crystal, system, functional, remark, ionic polarization from formal charges [μC/cm²]
oxygen-deficient Al-doped rutile TiO2 (2 Ti-site Al and 1 O vacancy in 8 f.u.), "epitaxial (101) film at 50% of the coherent strain on RuO2, lowest in energy of the configurations tested, P1, referred to ideal rutile axes", DFT (LDA), not checked against measurements; the film keeps a shear from its dopants' order; undoped rutile TiO2 comes out much too soft; includes local shifts around the defects, 11.1
perovskite KNbO3, "(110) film at 0% biaxial strain, space group R3m, pseudocubic axes a ≤ b", r2SCAN+rVV10, "not checked against measurements; the cell is polar, so this may be a frozen ferroelectric's response; one mode may be slightly unstable", 25.5
oxygen-deficient Al-doped rutile TiO2 (2 Ti-site Al and 1 O vacancy in 8 f.u.), "most stable configuration found, (101)-oriented film pseudomorphic on IrO2, P1 symmetry, axes of the ideal rutile cell", DFT (LDA), not checked against measurements; the film keeps a shear from its dopants' order; undoped rutile TiO2 comes out much too soft; includes local shifts around the defects, 11.3
Ruddlesden-Popper Sr5Ti4O13 with 2 Sn for Ti in 2 formula units, "lowest arrangement found, stress-free, space group Cc, the ideal Ruddlesden-Popper cell's axes a ≤ b", DFT-PBEsol, "not checked against measurements; functionals disagree on whether it's polar; the cell is polar, so this may be a frozen ferroelectric's response; includes local shifts around the defects", 3.3
perovskite SrZrO3 with 1 Sc for Zr and 1 interstitial H in 8 formula units, "lowest arrangement found, stress-free, space group P1, pseudocubic axes a ≤ b ≤ c", r2SCAN+rVV10, "not checked against measurements; the cell is polar, so this may be a frozen ferroelectric's response; includes local shifts around the defects", 1.8
perovskite-phase CaTiO3 with Na occupying 2 of the Ca sites and Ta occupying 2 of the Ti sites in 8 formula units, "single quasirandom supercell with P1 symmetry at zero stress, pseudocubic axes a, b, c from shortest to longest", r2SCAN+rVV10, "not checked against measurements; the perovskite cell's tilts and polarity may come from its cation order; the cell is polar, so this may be a frozen ferroelectric's response; includes local shifts around the defects", 14.2
perovskite-phase BaTiO3 with Ce occupying 1 of the Ti sites in 8 formula units, "space group R3m, zero stress, pseudocubic axes with a ≤ b ≤ c", DFT (LDA), "not checked against measurements; the cell is polar, so this may be a frozen ferroelectric's response; includes local shifts around the defects", 24.1
a (001) superlattice of perovskite SrTiO3 and SrHfO3, "3 and 1 cation planes in turn, stress-free, space group Pc, pseudocubic axes a ≤ b", r2SCAN+rVV10, "not checked against measurements; functionals disagree on how polar it is; the cell is polar, so this may be a frozen ferroelectric's response; its symmetry isn't settled; omits the quantum motion that keeps real SrTiO3 non-polar", 13.0